Crystal; Symmetry; System; Method; Remark; net magnetic moment of the simulation cell (spin only) [μ_B]; Largest on-site spin moment [μ_B]
MgCd2HgTe4; I-4, #82; arsenic-for-tellurium substitution, 1 in 16; GGA-PBEsol; doubtful; 0.228; 0.043